Compound & Symmetry & System & Theory & Remark & Result & experiment \\
\hline
rhombohedral CsGeBr3 & R3m & - & PET-OMAD-S (machine-learned potential) & - & average volume per atom 33.5 Å3/atom & - \\
Ga2Al3As5 & I-4m2 & +1.6% biaxial strain in the (001) plane & PBE & - & electron effective mass 0.06 m_0 & - \\
Ta2NbSi6 & C222 & -1.6% biaxial strain in the (100) plane & PET-OMat-S (machine-learned potential) & - & energy relative to the unstrained structure 10.56 meV/atom; ⟨σ∥⟩ (tension positive) -7.433 GPa & - \\
L12 NbRh3 & - & - & vdW-DF-cx & - & compression modulus 282 GPa & - \\
ordered Cd0.25Zn0.75O & Cm & - & PBEsol & - & formation energy from the elements -1.34 eV atom⁻¹ & - \\
ZnAl2O4 spinel & Fd-3m & -1.2% biaxial strain in the (001) plane & rSCAN & - & theoretical band gap Eg 4.84 eV & - \\
collapsed tetragonal LaFe2As2 & I4/mmm & - & PBEsol & - & average volume per atom 16.7 Å3/atom & - \\
beta-Si3N4 & P63/m & -1.5% biaxial strain in the (0001) plane & HSE06@PBE & - & theoretical smallest direct gap 5.815 eV & unstrained Si3N4 (c (cubic), Fd-3m): band gap = 4.8 eV \\
TiIrO4 & Cmmm & - & MACE-MPA-0 (machine-learned potential) & - & lowest zone-centre optic mode frequency (negative when imaginary) -174.4 1/cm & - \\
RuCo3Si4 & R3 & - & PBEsol & - & mean density of states in a window of roughly ±0.2 eV centred on EF 0.604 states/eV per atom; spin polarization ratio near the Fermi energy -36.63 %; largest local magnetic moment (spin contribution) 0.249 μB & - \\
RuCoCuAl & F-43m & - & PBEsol & - & lowest zone-centre optic mode frequency (negative when imaginary) 177.6 1/cm & - \\
InAlS3 & Cm & -1% uniaxial strain along [010] & TASK & - & theoretical band gap Eg 2.00 eV & - \\
Au2GaBSi2 & P-6m2 & - & PBEsol & - & density 9.302 g/cm3; ⟨dNN⟩ 2.413 Å; a-axis length 3.829 Å; cell length c 7.459 Å; average nearest-neighbor distance at the 13-coordinate Au site 2.940 Å & - \\
ZnS3 & Pmm2 & in the MgS3 lattice & PBEsol & doubtful & mean density of states in a window of roughly ±0.2 eV centred on EF 0.186 states/eV per atom; Fermi velocity averaged over the Fermi surface 11.80 10⁵ m/s & - \\
LuTaO4 & P-4m2 & - & LDA & doubtful & electron effective mass 0.63 m_0 & - \\
AgInB2C2 & P-3m1 & - & PBE & - & mean density of states in a window of roughly ±0.2 eV centred on EF 0.185 states/eV per atom & - \\
LaLuO3 & P3m1 & +0.8% uniaxial strain parallel to [0001] & PBE & - & a-axis length 3.757 Å; cell length c 6.044 Å; density 8.131 g/cm3; longest O bond length in the first coordination shell 3.136 Å; mean lateral strain ε_lat -0.174 % & - \\
bcc Sc & - & - & r2SCAN & - & compression modulus 55 GPa & Sc (α, close-packed hexagonal, P63/mmc): bulk modulus = 56.6 GPa (300 K) \\
ordered Sn0.5Si0.5O2 & Cmmm & - & rigid-ion Morse (force field) & without LO-TO splitting & maximum zone-center phonon frequency (no LO-TO splitting) 939 1/cm & - \\
PtNiGeSi & Pm & - & SevenNet-l3i5 (machine-learned potential) & - & average volume per atom 14.5 Å3/atom & - \\
TaNbO5 & P21/m & +0.75% shear strain between [001] and [010] & PBEsol & - & electron effective mass 0.56 m_0 & - \\
MnFeTi2O6 & R3 & - & PBEsol & - & a-axis length 5.038 Å; cell length c 13.82 Å; density 4.961 g/cm3; ⟨dNN⟩ 1.920 Å; min. Fe–1NN distance 2.023 Å; longest Fe bond length in the first coordination shell 2.127 Å & - \\
TaN & P6_3mc & - & PBEsol & - & mean density of states in a window of roughly ±0.2 eV centred on EF 0.225 states/eV per atom; Hill-averaged shear modulus GH 70.47 GPa; Young's modulus (Voigt–Reuss–Hill average) 194.3 GPa; elastic constant C11 331.8 GPa; elastic constant C12 187.3 GPa; elastic constant C13 222.3 GPa & TaN (ε, P-62m): Young's modulus = 575.65 GPa (293 K) \\
YAl4N5 & I4/mmm & - & LDA & doubtful: it includes the strain energy of another functional's geometry & formation energy from the elements -1.47 eV atom⁻¹ & - \\
Sb2Te3 & - & sheet, -0.8% uniaxial strain along a shortest lattice vector & WC & - & theoretical smallest direct gap 0.846 eV & - \\
tetragonal SrTiO3 & I4/mcm & - & LDA (VWN) & doubtful: it includes the strain energy of another functional's geometry & energy relative to the P63/mmc phase -56.71 meV/atom & - \\
ordered AgTa0.5Nb0.5O3 & R3 & - & MACE-MPA-0 (machine-learned potential) & - & average volume per atom 12.7 Å3/atom & - \\
Hf2ZrSnS8 & I-42m & - & HSE06@PBE & - & theoretical band gap Eg 1.98 eV & - \\
Li2TiWO6 & R3 & +2.4% [0001] uniaxial strain, lateral dimensions fixed & PBE & - & ⟨dNN⟩ 1.892 Å; min. O–1NN distance 1.839 Å; longest O bond length in the first coordination shell 2.274 Å & - \\
ZrPtS4 & P2/m & +3% uniaxial strain parallel to [010] & PBE+D3(BJ) & - & electron effective mass 0.46 m_0 & - \\
Ti3SiO8 & R-3 & - & SevenNet-0 (machine-learned potential) & - & average volume per atom 9.1 Å3/atom & - \\
fcc Al & - & - & LDA & - & elastic constant C44 38.01 GPa & C44 = 28 GPa (single crystal, 300 K) \\